## VP₄ (C2/c)
time-dependent r2SCAN results
energy of the dominant peak in the electron energy-loss spectrum from time-dependent DFT: 20.6 eV